Simulation summary

With PET-OMat-S (machine-learned potential), we obtain for MnFeNi6 in Fm-3m, No. 225 an atomic volume of 11 Å³ per atom.